DFT results

With rVV10, we obtain for HfNb2Te6 (space group C2/m) (remark: without LO-TO splitting) a maximum zone-center phonon frequency (no LO-TO splitting) of 227 cm⁻¹.

With MACE-MPA-0 (machine-learned potential), we obtain for BiIrO4 (space group P21/c) (remark: without LO-TO splitting) a maximum zone-center phonon frequency (no LO-TO splitting) of 570 cm⁻¹.

Calculations on CsRbTe3 (space group Cmc21) with PBEsol (remark: without LO-TO splitting) yield a maximum zone-center phonon frequency (no LO-TO splitting) of 154 cm⁻¹.

With EAM (force field), we obtain for NiPd2Pt2Fe4 (space group C2/m) (remark: doubtful: it relaxed to a cell whose proportions differ from the given one's by over 8%; without LO-TO splitting) a maximum zone-center phonon frequency (no LO-TO splitting) of 246 cm⁻¹.

Calculations on Mg3SeTe2 (space group Cc) with PBEsol (remark: without LO-TO splitting) yield a maximum zone-center phonon frequency (no LO-TO splitting) of 285 cm⁻¹.

Calculations on InY2La (space group I-4m2) with PBEsol (remark: without LO-TO splitting) yield a maximum zone-center phonon frequency (no LO-TO splitting) of 155 cm⁻¹.

Calculations on Cu8Ir (space group I4/mmm) with PET-OMAD-S (machine-learned potential) (remark: without LO-TO splitting) yield a maximum zone-center phonon frequency (no LO-TO splitting) of 239 cm⁻¹.

With PBEsol, we obtain for Hg2Cd3S3Se2 (space group C2) (remark: without LO-TO splitting) a maximum zone-center phonon frequency (no LO-TO splitting) of 280 cm⁻¹.